First-principles data

Compound	Case	Functional	Remark	Isotropic ¹¹⁵In hyperfine coupling [MHz]	Principal ¹¹⁵In hyperfine value (smallest in size) [MHz]	Principal ¹¹⁵In hyperfine value (middle in size) [MHz]	Principal ¹¹⁵In hyperfine value (largest in size) [MHz]
amorphous In-Ga-Zn-O (In:Ga:Zn = 2:3:1)	In atom (neighbours O at 2.09, 2.14, 2.15, 2.17 and 2.17 Å; nearest metal Zn at 3.09 Å; 6.31 Å from the defect) at an O vacancy holding one H (charge 0; as H on metal; the missing O was bonded to 1 In and 2 Ga; nearest metals Ga at 1.8 Å, Ga at 2.0 Å, In at 2.5 Å, In at 2.6 Å and Ga at 3.5 Å)	LAK on r²SCAN geometries	not checked against measurements; a learned potential made the glass; it may ionize in a larger cell; the isotropic part lacks core polarization; this form is never the stable one in HSE06	182	181	181	183
amorphous In-Ga-Zn-O (In:Ga:Zn = 1:3:2)	In atom (neighbours O at 2.07, 2.07, 2.16, 2.18 and 2.26 Å; nearest metal Ga at 2.89 Å; 5.34 Å from the defect) at an O vacancy holding one H (charge 0; as H on metal; the missing O was bonded to 2 Ga and 1 Zn; nearest metals Ga at 2.0 Å, Zn at 2.0 Å, Ga at 2.1 Å, Ga at 3.4 Å and Zn at 3.9 Å)	HSE06 on r²SCAN geometries	not checked against measurements; a learned potential made the glass; this method's Ga and In couplings were 30 to 70% too small in two measured radicals; the isotropic part lacks core polarization; this form is never the stable one in HSE06	65.0	63.6	64.3	67.1
amorphous InGaZnO4 generated with a cooling rate of 270 K/ps	In atom (neighbours O at 2.04, 2.06, 2.10, 2.11 and 2.31 Å; nearest metal Zn at 2.94 Å; 7.41 Å from the defect) at an O vacancy holding one H (charge 0; as H on metal; the missing O was bonded to 2 In and 2 Zn; nearest metals Zn at 1.7 Å, Zn at 1.8 Å, Ga at 2.7 Å, In at 2.7 Å and Ga at 3.3 Å)	HSE06 on r²SCAN geometries	not checked against measurements; a learned potential made the glass; it may ionize in a larger cell; this method's Ga and In couplings were 30 to 70% too small in two measured radicals; the isotropic part lacks core polarization; this form is never the stable one in HSE06	53.0	51.9	52.0	55.1
amorphous In-Ga-Zn-O (In:Ga:Zn = 5:1:3)	In atom (neighbours O at 2.12, 2.18, 2.19, 2.22, 2.29 and 2.54 Å; nearest metal Zn at 3.01 Å; 6.35 Å from the defect) at an O vacancy holding one H (charge 0; as H on metal; the missing O was bonded to 1 Ga and 2 Zn; nearest metals Zn at 1.6 Å, Zn at 2.0 Å, Ga at 2.3 Å, In at 3.1 Å and Ga at 3.4 Å)	DFT (r2SCAN)	not checked against measurements; a learned potential made the glass; it may ionize in a larger cell; this method's Ga and In couplings were 30 to 70% too small in two measured radicals; the isotropic part lacks core polarization; this form is never the stable one in HSE06	102	100	100	106
amorphous In-Ga-Zn oxide (In:Ga:Zn = 5:1:6)	In atom (neighbours O at 2.01, 2.05, 2.25 and 2.54 Å; nearest metal In at 3.24 Å; 2.13 Å from the defect) with the most spin in its sphere at an O vacancy (charge +1; the missing O was bonded to 2 In and 2 Zn; nearest metals Zn at 2.1 Å, In at 2.1 Å, Zn at 2.2 Å, In at 2.3 Å and Ga at 3.7 Å)	DFT (r2SCAN)	not checked against measurements; a learned potential made the glass; the structure isn't a minimum in HSE06; it may ionize in a larger cell; this method's Ga and In couplings were 30 to 70% too small in two measured radicals; the isotropic part lacks core polarization; this form is never the stable one in HSE06	2397	2338	2343	2510
amorphous In-Ga-Zn oxide (In:Ga:Zn = 10:1:1)	In atom (neighbours O at 2.09, 2.09 and 2.18 Å; H at 2.00 Å; nearest metal In at 2.98 Å; 1.88 Å from the defect) with the most spin in its sphere at an O vacancy holding one H (charge 0; as H on metal; the missing O was bonded to 4 In; nearest metals In at 1.9 Å, In at 2.0 Å, In at 2.5 Å, In at 2.9 Å and In at 4.1 Å)	DFT (r2SCAN)	not checked against measurements; a learned potential made the glass; it may ionize in a larger cell; this method's Ga and In couplings were 30 to 70% too small in two measured radicals; the isotropic part lacks core polarization; this form is never the stable one in HSE06	1779	1706	1717	1916
amorphous In2O3	In atom (neighbours O at 2.05, 2.08, 2.12 and 2.33 Å; nearest metal In at 3.26 Å; 2.1 Å from the defect) with the most spin in its sphere at an O vacancy with one H 3.3 Å away (charge 0; as H on metal; the missing O was bonded to 3 In; the metals nearest to the vacant site are In at 1.6 Å, In at 2.1 Å, In at 2.4 Å, In at 3.1 Å and In at 3.8 Å)	HSE06 on r²SCAN geometries	not checked against measurements; a learned potential made the glass; this method's Ga and In couplings were 30 to 70% too small in two measured radicals; the isotropic part lacks core polarization; this form is never the stable one in HSE06	1706	1639	1641	1837
amorphous In-Ga-Zn-O (In:Ga:Zn = 1:3:6)	In atom (neighbours O at 2.08, 2.21, 2.23, 2.24, 2.25 and 2.25 Å; nearest metal Zn at 3.08 Å; 5.99 Å from the defect) at an O vacancy holding one H (charge 0; as H on metal; the missing O was bonded to 1 In, 1 Ga and 2 Zn; nearest metals Ga at 1.9 Å, Zn at 2.0 Å, Zn at 2.3 Å, In at 2.8 Å and Ga at 3.6 Å)	DFT (r2SCAN)	not checked against measurements; a learned potential made the glass; it may ionize in a larger cell; this method's Ga and In couplings were 30 to 70% too small in two measured radicals; the isotropic part lacks core polarization; this form is never the stable one in HSE06	56.0	55.6	55.9	56.4
amorphous In-Ga-Zn-O (In:Ga:Zn = 4:2:3)	In atom (neighbours O at 2.09, 2.10, 2.11, 2.13 and 2.21 Å; nearest metal Zn at 2.97 Å; 5.12 Å from the defect) at an O vacancy holding one H (charge 0; as H on metal; the missing O was bonded to 1 In, 1 Ga and 2 Zn; nearest metals Zn at 1.8 Å, Ga at 1.9 Å, Zn at 2.1 Å, In at 2.6 Å and Zn at 3.3 Å)	LAK on r²SCAN geometries	not checked against measurements; a learned potential made the glass; it may ionize in a larger cell; the isotropic part lacks core polarization; this form is never the stable one in HSE06	191	188	189	195
amorphous In-Ga-Zn-O (In:Ga:Zn = 1:2:1)	In atom (neighbours O at 2.16, 2.20, 2.21, 2.24, 2.32 and 2.34 Å; nearest metal Ga at 3.06 Å; 2.68 Å from the defect) at an O vacancy with one H 3.7 Å away (charge 0; as H on metal; the missing O was bonded to 1 In and 2 Ga; the metals nearest to the vacant site are In at 1.7 Å, Ga at 1.8 Å, In at 2.7 Å, Ga at 2.8 Å and Ga at 3.2 Å)	HSE06 on r²SCAN geometries	not checked against measurements; a learned potential made the glass; it may ionize in a larger cell; this method's Ga and In couplings were 30 to 70% too small in two measured radicals; the isotropic part lacks core polarization; this form is never the stable one in HSE06	144	143	143	145
amorphous In-Ga oxide (In:Ga = 1:2)	In atom (neighbours O at 2.06, 2.13, 2.17, 2.22 and 2.24 Å; H at 2.27 Å; nearest metal Ga at 3.18 Å; 2.27 Å from the defect) at an O vacancy holding one H (charge 0; as H on metal; the missing O was bonded to 3 Ga; nearest metals Ga at 1.6 Å, Ga at 1.9 Å, Ga at 2.3 Å, In at 3.3 Å and In at 3.7 Å)	DFT (r2SCAN)	not checked against measurements; a learned potential made the glass; it may ionize in a larger cell; this method's Ga and In couplings were 30 to 70% too small in two measured radicals; the isotropic part lacks core polarization; this form is never the stable one in HSE06	211	200	201	232
amorphous indium-gallium oxide (3:1 In:Ga)	In atom (neighbours O at 2.08, 2.08, 2.14, 2.18 and 2.29 Å; nearest metal In at 3.11 Å; 3.27 Å from the defect) at an O vacancy with one H 3.2 Å away (charge 0; as H on metal; the missing O was bonded to 4 In; the metals nearest to the vacant site are In at 1.9 Å, In at 2.0 Å, In at 2.4 Å, In at 3.8 Å and In at 3.8 Å)	LAK on r²SCAN geometries	not checked against measurements; a learned potential made the glass; it may ionize in a larger cell; the isotropic part lacks core polarization; this form is never the stable one in HSE06	171	166	166	180
amorphous In-Ga-Zn-O (In:Ga:Zn = 1:1:2)	In atom (neighbours O at 2.02, 2.05, 2.12 and 2.15 Å; nearest metal Zn at 3.14 Å; 3.97 Å from the defect) at an O vacancy with one H 2.2 Å away (charge 0; as H on metal; the missing O was bonded to 2 Ga and 1 Zn; the metals nearest to the vacant site are Ga at 1.9 Å, Zn at 2.5 Å, Ga at 2.7 Å, Zn at 3.1 Å and Zn at 3.2 Å)	HSE06 on r²SCAN geometries	not checked against measurements; a learned potential made the glass; this method's Ga and In couplings were 30 to 70% too small in two measured radicals; the isotropic part lacks core polarization; this form is never the stable one in HSE06	48.3	46.5	47.0	51.3
amorphous indium-gallium oxide (1:1 In:Ga)	In atom (neighbours O at 2.04, 2.13, 2.13, 2.16 and 2.24 Å; H at 2.14 Å; nearest metal In at 3.05 Å; 2.14 Å from the defect) at an O vacancy holding one H (charge 0; as H on metal; the missing O was bonded to 3 In and 1 Ga; nearest metals Ga at 1.7 Å, In at 2.2 Å, In at 2.7 Å, In at 2.8 Å and Ga at 3.5 Å)	LAK on r²SCAN geometries	not checked against measurements; a learned potential made the glass; the isotropic part lacks core polarization; this form is never the stable one in HSE06	92.0	85.0	85.0	106
amorphous In-Ga-Zn oxide (In:Ga:Zn = 2:1:3)	In atom (neighbours O at 2.10, 2.13, 2.15, 2.17 and 2.21 Å; nearest metal In at 3.20 Å; 4.49 Å from the defect) at an O vacancy with one H 2.9 Å away (charge 0; as H on metal; the missing O was bonded to 3 In; the metals nearest to the vacant site are In at 2.1 Å, In at 2.5 Å, In at 2.6 Å, Ga at 2.7 Å and Ga at 3.1 Å)	HSE06 on r²SCAN geometries	not checked against measurements; a learned potential made the glass; the structure isn't a minimum in HSE06; it may ionize in a larger cell; this method's Ga and In couplings were 30 to 70% too small in two measured radicals; the isotropic part lacks core polarization; this form is never the stable one in HSE06	137	136	137	139
amorphous In-Ga-Zn-O (In:Ga:Zn = 2:1:1)	In atom (neighbours O at 2.11, 2.17, 2.17, 2.18 and 2.21 Å; nearest metal Ga at 3.11 Å; 2.64 Å from the defect) at an O vacancy with one H 3.4 Å away (charge 0; as H on metal; the missing O was bonded to 3 In and 1 Zn; the metals nearest to the vacant site are Ga at 1.7 Å, In at 1.8 Å, In at 2.3 Å, Zn at 2.9 Å and In at 3.6 Å)	LAK on r²SCAN geometries	not checked against measurements; a learned potential made the glass; the isotropic part lacks core polarization; this form is never the stable one in HSE06	119	114	115	127
amorphous indium-zinc oxide (5:1 In:Zn)	In atom (neighbours O at 2.08, 2.09, 2.14, 2.20 and 2.23 Å; nearest metal Zn at 2.92 Å; 2.09 Å from the defect) at an O vacancy with one H 2.6 Å away (charge 0; as H on metal; the missing O was bonded to 3 In; the metals nearest to the vacant site are In at 2.0 Å, In at 2.1 Å, In at 2.3 Å, Zn at 3.3 Å and Zn at 3.3 Å)	LAK on r²SCAN geometries	not checked against measurements; a learned potential made the glass; it may ionize in a larger cell; the isotropic part lacks core polarization; this form is never the stable one in HSE06	106	95.0	96.0	126
amorphous indium-zinc oxide (1:1 In:Zn)	In atom (neighbours O at 2.10, 2.17, 2.18 and 2.20 Å; H at 1.83 Å; nearest metal In at 3.25 Å; 1.83 Å from the defect) at an O vacancy holding one H (charge 0; as H on metal; the missing O was bonded to 3 In; nearest metals In at 2.0 Å, In at 2.3 Å, Zn at 2.8 Å, In at 2.8 Å and Zn at 3.2 Å)	DFT (r2SCAN)	not checked against measurements; a learned potential made the glass; it may ionize in a larger cell; this method's Ga and In couplings were 30 to 70% too small in two measured radicals; the isotropic part lacks core polarization; this form is never the stable one in HSE06	-52.2	-46.0	-54.6	-56.1